1. α-Al2O3, tungsten interstitial defect, N↑ − N↓ equivalent to 1 μB at q = -1 and 0 μB at q = -2: DFT-r2SCAN (remark: one charge is never the lowest (negative U); such energies were too low in their lab check) vertical absorption energy for exciting an electron from the defect at charge -2 to the conduction band 2.11 eV, vertical emission energy for radiative hole capture at charge state -2 5.04 eV
2. monoclinic HfO2 [#14], defect pair of a titanium dopant on a hafnium site and a hydrogen interstitial defect, N↑ − N↓ equivalent to 1 μB at q = -2 and 2 μB at q = -3: HISS (remark: the pair isn't bound at some charges; such values missed their lab check) vertical absorption energy for exciting an electron from the defect at charge -3 to the conduction band 1.63 eV
3. 3C-SiC [F-43m], vacancy of C, net spin 1 μB at charge +1 and 0 μB at charge 0: HISS (remark: a lower electronic state was found; such values missed their lab check) vertical absorption energy for exciting an electron from the defect at charge 0 to the conduction band 1.38 eV, vertical emission energy for radiative hole capture at charge state 0 1.37 eV
4. diamond cubic Si, defect pair of substitutional zinc and an oxygen interstitial defect, N↑ − N↓ equivalent to 1 μB at q = -1 and 0 μB at q = -2: DD-r2SCAN (remark: the pair isn't bound at some charges; such values missed their lab check) vertical absorption energy for exciting an electron from the defect at charge -2 to the conduction band 0.52 eV, vertical emission energy for radiative hole capture at charge state -2 0.63 eV
5. hafnium zirconium oxide (HfZrO4) [#7], silicon dopant on a hafnium site, overall spin moment 0 μB when the defect charge is 0, 1 μB when it is -1, metastable arrangement when it is 0: DFT-r2SCAN (remark: such energies were too low in their lab check) vertical absorption energy for exciting an electron from the defect at charge -1 to the conduction band 2.39 eV
6. rutile TiO2 [P42/mnm], Y on Ti's site, net spin 1 μB at charge 0 and 0 μB at charge -1: DD-r2SCAN (remark: depends on the cell's size; the host also self-traps holes; such values missed their lab check) E_opt (vertical), hole photoionization to the valence band from charge 0 1.73 eV
7. hexagonal GaN, defect pair of a phosphorus dopant on a nitrogen site and a fluorine interstitial defect, N↑ − N↓ equivalent to 0 μB at q = +1 and 1 μB at q = 0: DD-r2SCAN (remark: one charge is never the lowest (negative U); such values missed their lab check) vertical absorption energy for exciting an electron from the defect at charge 0 to the conduction band 3.44 eV, vertical emission energy for radiative hole capture at charge state 0 0.25 eV
8. bixbyite In2O3, carbon dopant on an oxygen site, N↑ − N↓ equivalent to 0 μB at q = +6 and 1 μB at q = +5: HISS (remark: it has rearranged away from the named sites; one charge is never the lowest (negative U); an unsure charge correction; such values missed their lab check) vertical absorption energy for exciting an electron from the defect at charge +5 to the conduction band 2.25 eV
9. rock-salt MgO, platinum dopant on a magnesium site, N↑ − N↓ equivalent to 1 μB at q = -1 and 0 μB at q = -2: HISS (remark: such values missed their lab check) vertical absorption energy for exciting an electron from the defect at charge -2 to the conduction band 4.03 eV, vertical emission energy for radiative hole capture at charge state -2 3.78 eV
10. monoclinic indium gallium zinc oxide (InGaZnO4) [#10], defect pair of a tungsten dopant on an indium site and a zinc-on-gallium antisite, ordered cation arrangement, at the In site with 6 O nearest neighbours, mean distance 2.19 Å, net magnetization 1 μB in charge state +1 and 2 μB in charge state 0, metastable structure in charge state +1: DFT-r2SCAN (remark: one charge would lose its carrier to a band; such energies were too low in their lab check) vertical absorption energy for exciting an electron from the defect at charge 0 to the conduction band 0.51 eV, vertical emission energy for radiative hole capture at charge state 0 1.28 eV
11. zinc-blende GaAs [F-43m], vacancy of As next to interstitial H, net spin 0 μB at charge 0 and 1 μB at charge -1, in a metastable form at charge 0 and -1: DD-r2SCAN (remark: one charge is never the lowest (negative U); such values missed their lab check) vertical absorption energy for exciting an electron from the defect at charge -1 to the conduction band 0.58 eV, vertical emission energy for radiative hole capture at charge state -1 0.76 eV
12. monoclinic ZrO2 [#14], nickel dopant on a zirconium site, N↑ − N↓ equivalent to 1 μB at q = +1 and 2 μB at q = 0: DFT-HSE06 (remark: the same atoms are lower as another defect; the host also self-traps holes; such energies were too low in their lab check) E_opt (vertical), hole photoionization to the valence band from charge +1 1.92 eV
13. α-quartz SiO2 [#154], defect pair of an aluminum dopant on a silicon site and a hydrogen interstitial defect, N↑ − N↓ equivalent to 1 μB at q = -1 and 0 μB at q = -2: HISS (remark: one charge is never the lowest (negative U); the pair isn't bound at some charges; such values missed their lab check) vertical absorption energy for exciting an electron from the defect at charge -2 to the conduction band 5.12 eV, vertical emission energy for radiative hole capture at charge state -2 3.85 eV
14. hexagonal La2O3, fluorine dopant on an oxygen site, O site type: 6 × La at mean 2.73 Å, spin polarization 0 μB at q = +1 and 1 μB at q = 0: HISS (remark: such values missed their lab check) vertical absorption energy for exciting an electron from the defect at charge 0 to the conduction band 1.30 eV
15. β-Ga2O3 [#12], defect pair of a lithium dopant on a gallium site and a vacancy on the oxygen sublattice, with the O site 3-coordinated by Ga (⟨d⟩ = 1.91 Å) and the Ga site 6-coordinated by O (⟨d⟩ = 2.00 Å), net spin moment 1 μ_B at q = -1, 0 μ_B at q = -2, q = -2 metastable: HISS (remark: one charge is never the lowest (negative U); such values missed their lab check) vertical absorption energy for exciting an electron from the defect at charge -2 to the conduction band 3.30 eV
16. β-Si3N4, defect pair of a boron dopant on a silicon site and a carbon dopant on a silicon site, N↑ − N↓ equivalent to 1 μB at q = -2 and 0 μB at q = -3: HISS (remark: the pair isn't bound at some charges; such values missed their lab check) vertical absorption energy for exciting an electron from the defect at charge -3 to the conduction band 4.18 eV, vertical emission energy for radiative hole capture at charge state -3 2.44 eV